Computed values

| crystal | space group | system | functional | remark | valence band maximum below the vacuum level [eV] |
|---|---|---|---|---|---|
| rhombohedral HLaO | #166 | (11$\bar{2}$0)-oriented surface, film thickness 10.0 Å | TASK | - | 4.0 |
| orthorhombic Br$_3$ClGeRb$_2$ | #71 | (100)-oriented surface, film thickness 12.9 Å | r²SCAN | - | 4.8 |
| trigonal F$_6$InMoZn | #149 | (11$\bar{2}$0)-oriented surface, film thickness 11.0 Å | HSE06 | - | 5.9 |
| Li2ZrF6 | P-31m | (10-11) surface, 12.6 Å film | r2SCAN+rVV10 | - | 10.2 |
| orthorhombic InN$_6$Sc$_2$Y$_3$ | #65 | (010)-oriented surface, film thickness 21.3 Å | GAM | - | 3.4 |
| tetragonal AuCl$_6$CuRb$_2$ | #139 | (100)-oriented surface, film thickness 7.0 Å | HSE06 | - | 6.8 |
| LaAgF4 | P4/mmm | (101) surface, 9.9 Å film | HISS | - | 8.1 |
| tetragonal ordered AlP$_{0.25}$As$_{0.5}$Sb$_{0.25}$ | #121 | (100)-oriented surface, film thickness 5.7 Å | LDA | - | 5.6 |
| rhombohedral KHS (potassium hydrosulfide) | #160 | (11$\bar{2}$0)-oriented surface, film thickness 7.4 Å | PBEsol | - | 4.8 |
| orthorhombic O$_4$TiV | #26 | (110)-oriented surface, film thickness 10.4 Å | r²SCAN | - | 5.7 |
| hexagonal BaCdOPo | #186 | (11$\bar{2}$0)-oriented surface, film thickness 11.1 Å | HSE06 | - | 4.9 |
| Sr2Zr3O8 | C2/m | (110) surface, 16.9 Å film | r²SCAN | - | 5.8 |
| Hf2PtSe4Te2 | Cm | sheet, 2 layers | optB88-vdW | doubtful | 5.0 |
| rhombohedral ordered PbSe$_{0.4}$Te$_{0.6}$ | #166 | (11$\bar{2}$0)-oriented surface, film thickness 4.5 Å | r2SCAN+rVV10 | - | 4.9 |
| InAl3AsSb3 | Cm | (010) surface, 4.3 Å film | r²SCAN | - | 5.4 |
| trigonal ordered KPbAs$_{0.5}$Sb$_{0.5}$ | #156 | (11$\bar{2}$0)-oriented surface, film thickness 6.6 Å | HSE06 | - | 3.7 |
| ZrF4 | Ccce | sheet, 1 layer | rVV10 | - | 10.0 |
| orthorhombic ordered HfS$_{0.5}$Se$_{1.5}$ | #31 | isolated sheet, 2 layers thick | HISS | doubtful | 6.5 |
| Hf3SnSe8 | P2/m | sheet, 1 layer | HISS | - | 6.6 |
| tetragonal Al$_2$GeS | #122 | (110)-oriented surface, film thickness 3.9 Å | LDA | - | 5.2 |
| Mg2MnCl6 | - | neutral Cl vacancy (next to 1 Mg and 2 Mn) in a sheet, 27-atom cell | r2SCAN+rVV10 | doubtful | 5.0 |
| tetragonal SrHI (strontium hydride iodide) | #129 | isolated sheet, layer count 1 | rVV10 | - | 6.6 |
| tetragonal La$_2$O$_5$Pd$_2$ | #84 | (110)-oriented surface, film thickness 9.4 Å | TASK | - | 2.9 |
| rhombohedral AsBiHg | #160 | (11$\bar{2}$0)-oriented surface, film thickness 8.0 Å | HSE12s+SOC | doubtful: this k-mesh is coarse for a metal | 4.6 |
| monoclinic IrPS$_3$Se | #12 | isolated sheet, layer count 1 | HISS+SOC | - | 6.8 |
| tetragonal AuC$_2$K | #123 | (110)-oriented surface, film thickness 12.0 Å | r²SCAN | - | 5.0 |
| tetragonal LiLuS$_2$ | #141 | (001)-oriented surface, film thickness 8.1 Å | PBEsol | - | 5.1 |
| orthorhombic Cd$_3$Se$_2$Te | #44 | (010)-oriented surface, film thickness 13.2 Å | HLE17 | - | 6.8 |
| rhombohedral AsHgP | #160 | (11$\bar{2}$0)-oriented surface, film thickness 5.1 Å | HISS | - | 4.8 |
| rhombohedral Bi$_2$GeSe$_4$ | #160 | isolated sheet, layer count 1 | TPSS | doubtful | 4.8 |
| Ag2TeS | Cmc21 | (100) surface, 8.9 Å film | PBEsol | - | 4.9 |
| orthorhombic HNSr | #63 | (001)-oriented surface, film thickness 10.8 Å | LDA | - | 3.0 |